{"compound": "tetragonal Cr2La3N6(101) slab", "space_group": "I4/mmm", "system": "3.7 Å film", "method": "PBEsol+SOC", "DOS near EF (about ±0.2 eV) [states/eV per atom]": 0.445, "largest orbital moment magnitude on any atom [μB]": 0.038}
{"compound": "HfZrTaS6", "space_group": "P312", "method": "HSE06+D3(BJ)", "DOS near EF (about ±0.2 eV) [states/eV per atom]": 0.336}